Calculated properties

## Nb4C3 in R-3m, -1.5% uniaxial strain along [11-20]
MEAM (force field) results
remark: doubtful: the cells may differ in a second way, such as a distortion that only some of them made, so their differences needn't come from the stated change
energy relative to the unstrained cell: 2.429 meV/atom
uniaxial stress, positive in tension: -4.768 GPa